Calculated properties

crystal & space group & method & total magnetic moment per atom [μ_B/atom] \\
\hline
TiCrSi3C5 & P3m1 & N12 & 0.20 \\
Sn2Cu2NiCo3 & Fmmm & PBEsol+SOC & 0.15 \\